hexagonal SnTa2C [No. 194] / DFT-r2SCAN / bulk modulus 187 GPa
TmPdGa [Pnma] / DFT-r2SCAN / bulk modulus 110 GPa